Simulation summary

1. trigonal TiIrSi [P31m], neutral Si monovacancy (V_Si) (next to 6 Ir and 3 Ti), 27 atoms/cell: BEEF-vdW (remark: doubtful: the average over energy may be far from the value at the Fermi level itself, and can even change the other way) DOS within ~0.4 eV of EF 0.658 states/eV per atom
2. hexagonal Sc3PtGa2Al3 [P-62m], (10-10) face, film thickness 17.3 Å: PBEsol E_surf 1.78 J m⁻²
3. Mg4IrPtAl2 [P-6m2], Zn substituting for Pt, 1 in 4: r²SCAN cell parameter a 4.338 Å, unit-cell edge length c 8.683 Å, mean dopant–neighbour distance over the 11 closest atoms 2.841 Å, ΔV/V (per-atom volumes) 0.761 %
4. tetragonal Cr4Fe [I4/m]: TM net magnetic moment μ 0.39 Bohr magnetons per atom
5. tetragonal FrAlGe [P4/nmm]: PBEsol E_f -0.17 eV/atom
6. cubic ZrCu2Ga [Fm-3m], Hg atom occupying a Ga lattice site (Hg_Ga), 1 out of 8: r2SCAN+D3(BJ)-ATM (remark: doubtful) substitution energy 0.53 eV
7. chalcopyrite CuAlSe2, Ni atom occupying a Cu lattice site (Ni_Cu), Ni doping level: 25%: v2-sregTM calculated largest eigenvalue gap in the neighborhood of the Fermi level 0.333 eV, calculated energy gap between occupied and unoccupied states 0.333 eV; vs observed: undoped CuAlSe2 (chalcopyrite, I-42d): band gap 2.7 eV (298 K)
8. tetragonal La2Rh2Pd [P4/mbm], (101) face, film thickness 12.0 Å: r²SCAN (remark: doubtful: the cells may differ in a second way, such as a distortion that only some of them made, so their differences needn't come from the stated change) E_surf 0.96 J m⁻²
9. Ni2SeS3, sheet: HSE06 VBM depth below vacuum 5.86 eV
10. Hf2SSe3, neutral Se monovacancy (V_Se) (site 2 of 3) in a sheet, 36 atoms/cell: HSE06 (remark: doubtful: the k-mesh, or the interpolation on it, may be too coarse) calculated largest eigenvalue gap in the neighborhood of the Fermi level 1.508 eV
11. trigonal BaBePH [P3m1], (11-20) face, film thickness 9.9 Å: vdW-DF3-opt1 (remark: doubtful: it includes the strain energy of another functional's geometry) E_surf 0.75 J m⁻²
12. In3GaAl4N8 [P3m1], neutral N vacancy (site 7 of 8), 48-atom cell, from the pure elements: LDA (remark: doubtful: it includes the strain energy of another functional's geometry) formation enthalpy 2.10 eV